Task: estimate the HSE06 ΔSCF on r2SCAN+rVV10 geometries result for a Cl atom (in CH3AlCl; bonded to Al, and to Hf of the surface; accepting an H bond from O) of the adsorbed product of the step O-H* + AlMe2Cl → O-AlMeCl* + CH4 on hydroxylated monoclinic HfO2(001), with 7.6 bridging OH per nm² (coverage 0.95 per nm²) (remark: its lab check passed, but had no case like this; the product may have lower forms).
Answer: core-level Cl 2p3/2 binding energy (from the vacuum level of the adsorbate-free surface, calibrated to one measured line) 203.63 eV

Q: What does r2SCAN ΔSCF on r2SCAN+rVV10 geometries give for a Cl atom (in Cl3Hf; bonded to Hf, and to Y of the surface; one of 2 alike) of reacted HfCl4 (split into Cl3Hf (on O and Y) and Cl (on Y)) on bare bixbyite Y2O3(111) (coverage 0.52 per nm²) (remark: its lab check passed, but had no case like this; other products may be lower)?
A: The core-level Cl 2p3/2 binding energy (from the vacuum level of the adsorbate-free surface, calibrated to one measured line) is 202.87 eV.

Task: estimate the RPBE ΔSCF on r2SCAN+rVV10 geometries result for a Cl atom (bonded to W, and to Ir of the surface; Cl-W 2.55 Å, Cl-surface Ir 2.40 Å; one of 2 alike) of intact adsorbed WOCl4 on clean Ir(111) surface (adsorbate coverage of 0.98 per nm²) (remark: its lab check passed, but had no case like this; partly dissociated, with a bond stretched by over 18%; at best metastable, as a reacted form is lower).
Answer: core-level Cl 2p3/2 binding energy (from the Fermi level, calibrated to one measured line) 198.28 eV

Task: estimate the HSE06 ΔSCF on r2SCAN+rVV10 geometries result for a Cl atom (bonded to B, and to Al of the surface; one of 2 alike) of intact adsorbed BCl3 on AlN(0001) with a 3:4 ratio of adsorbed F to top-layer Al (adsorbate coverage of 1.00 per nm²) (remark: its lab check passed, but had no case like this; the slab has an unscreened polarization field; the slab's own field lowers the top's lines by roughly 0.55 eV against the substrate's; a bond of the surface opens).
Answer: core-level Cl 2p3/2 binding energy (from the vacuum level of the adsorbate-free surface, calibrated to one measured line) 206.63 eV

Q: What does r2SCAN ΔSCF on r2SCAN+rVV10 geometries give for a Cl atom (bonded to 2 In of the surface) of reacted TaCl5 (split into Cl4Ta (on In and O) and Cl (on In)) on adsorbate-free In2O3(111) in the bixbyite structure (adsorbate coverage of 0.56 per nm²) (remark: its lab check passed, but had no case like this; other products may be lower)?
A: The core-level Cl 2p3/2 binding energy (from the vacuum level of the adsorbate-free surface, calibrated to one measured line) is 203.39 eV.

Q: What does PBEsol ΔSCF on r2SCAN+rVV10 geometries give for a Cl atom (bonded to B; one of 2 alike) of intact adsorbed BCl3 on bare Ge(100), with buckled dimers (p(2×2)) (coverage 0.78 per nm²) (remark: its lab check passed, but had no case like this; partly dissociated, with a bond stretched by over 18%; at best metastable, as a reacted form is lower)?
A: The core-level Cl 2p3/2 binding energy (from the vacuum level of the adsorbate-free surface, calibrated to one measured line) is 203.88 eV.

Q: What does HSE06 ΔSCF on r2SCAN+rVV10 geometries give for a Cl atom (in Cl3Hf; bonded to Hf; Cl-Hf 2.30 Å; one of 2 alike) of the adsorbed product of the step HfCl4 → HfCl3* + Cl* on bare alpha-quartz SiO2 (0001) with a siloxane (Si–O–Si) bridged termination (adsorbate coverage of 0.70 per nm²) (remark: its lab check passed, but had no case like this; the product may have lower forms)?
A: The core-level Cl 2p3/2 binding energy (from the vacuum level of the adsorbate-free surface, calibrated to one measured line) is 204.58 eV.

Task: estimate the PBEsol ΔSCF on r2SCAN+rVV10 geometries result for a Cl atom (bonded to Ge, and to Cu of the surface; one of 2 alike) of intact adsorbed GeCl2 on clean Cu(111) surface (adsorbate coverage of 1.14 per nm²) (remark: its lab check passed, but had no case like this; at best metastable, as a reacted form is lower).
Answer: core-level Cl 2p3/2 binding energy (from the Fermi level, calibrated to one measured line) 198.43 eV

Task: estimate the HSE06 ΔSCF on r2SCAN+rVV10 geometries result for a Cl atom (bonded to Ta, and to Zr of the surface; one of 2 alike) of intact adsorbed TaCl5 on clean m-ZrO2(-111) (adsorbate coverage of 0.75 per nm²) (remark: its lab check passed, but had no case like this).
Answer: core-level Cl 2p3/2 binding energy (from the vacuum level of the adsorbate-free surface, calibrated to one measured line) 203.91 eV

Q: What does r2SCAN ΔSCF on r2SCAN+rVV10 geometries give for a Cl atom (in Cl2MoO2; bonded to Mo; one of 2 alike) of reacted MoO2Cl2 (turned into Cl3MoO2 (with Cl from the slab, on Si)) on Si0.5Ge0.5(100)-2×1 with 1 ML of Cl (one on every dimer atom) (adsorbate coverage of 0.82 per nm²) (remark: its lab check passed, but had no case like this; one random arrangement of the alloy; other products may be lower; less sure, as electrons probably drifted into a level that the hole pulls down)?
A: The core-level Cl 2p3/2 binding energy (from the vacuum level of the adsorbate-free surface, calibrated to one measured line) is 203.78 eV.

Task: estimate the RPBE ΔSCF on r2SCAN+rVV10 geometries result for a Cl atom (bonded to Mo, and to Ta of the surface; Cl-Mo 2.52 Å, Cl-surface Ta 2.46 Å; one of 2 alike) of intact adsorbed MoCl5 on bare cubic TaN(100), distorted (coverage 0.65 per nm²) (remark: its lab check passed, but had no case like this; the thin slab distorts; the surface is metastable, as it has a lower form; may be in another magnetic state; the slab is probably too thin, so it may be 0.4 eV off).
Answer: core-level Cl 2p3/2 binding energy (from the Fermi level, calibrated to one measured line) 199.05 eV

Task: estimate the PBEsol ΔSCF on r2SCAN+rVV10 geometries result for a Cl atom (bonded to Zr, and to 3 W of the surface) of intact adsorbed ZrCl4 on clean W(110) surface (adsorbate coverage of 0.88 per nm²) (remark: its lab check passed, but had no case like this; partly dissociated, with a bond stretched by over 18%).
Answer: core-level Cl 2p3/2 binding energy (from the Fermi level, calibrated to one measured line) 199.72 eV

Q: What does r2SCAN ΔSCF on r2SCAN+rVV10 geometries give for a Cl atom (bonded to 2 La of the surface) of reacted Si2Cl6 (split into Cl4Si2 (on La and O) and 2 × Cl (on La)) on La2O3(0001) (hexagonal phase, clean surface) (adsorbate coverage of 0.83 per nm²) (remark: its lab check passed, but had no case like this; other products may be lower; a little less sure, as it converged slowly)?
A: The core-level Cl 2p3/2 binding energy (from the vacuum level of the adsorbate-free surface, calibrated to one measured line) is 202.16 eV.

Q: What does HSE06 ΔSCF on r2SCAN+rVV10 geometries give for a Cl atom (bonded to Si of the surface) of reacted ZrCl4 (split into Cl3FZr (with F from the slab, on F) and Cl (on Si)) on F–Si(111) (one Si–F bond per top-layer atom) (adsorbate coverage of 0.87 per nm²) (remark: its lab check passed, but had no case like this; an idealized termination; other products may be lower)?
A: The core-level Cl 2p3/2 binding energy (from the vacuum level of the adsorbate-free surface, calibrated to one measured line) is 205.43 eV.

Task: estimate the r2SCAN ΔSCF on r2SCAN+rVV10 geometries result for a Cl atom (bonded to Si; one of 5 alike) of intact adsorbed Si2Cl6 on bare anatase TiO2(101) (coverage 0.86 per nm²) (remark: its lab check passed, but had no case like this; at best metastable, as a reacted form is lower).
Answer: core-level Cl 2p3/2 binding energy (from the vacuum level of the adsorbate-free surface, calibrated to one measured line) 205.87 eV

Q: What does PBEsol ΔSCF on r2SCAN+rVV10 geometries give for a Cl atom (bonded to Ta, and to 2 Co of the surface; one of 2 alike) of intact adsorbed TaCl5 on clean Co(0001) surface (adsorbate coverage of 1.19 per nm²) (remark: its lab check passed, but had no case like this)?
A: The core-level Cl 2p3/2 binding energy (from the Fermi level, calibrated to one measured line) is 198.93 eV.